Calculated properties

compound & space group & case & method & theoretical band-gap energy [eV] \\
\hline
AlNbO4 & I41md & +2.25% shear strain between [001] and [100] & HSE12s & 4.06 \\
CaSeTe₄Zn₄ & Imm2 & - & DD-RSH-CAM & 2.39 \\
AsCu₃Te₄ & I4̄2m & uniaxial [100] strain of +2% & HISS & 0.00 \\
In₇N₃Sb₄ & R3 & pressurized to 2 GPa & DFT (LDA) & 0.00 \\
Cl₄S₃SeY₄ & Fmm2 & - & DD-PBE0 & 4.43 \\
La₂OY₂ & P4/mmm & - & hybrid DFT (HSE06) & 0.00 \\
ZrPdNiAl & F-43m & - & DFT (LDA) & 0.00 \\
NaPoTeY & R3̄m & - & DSH & 1.81 \\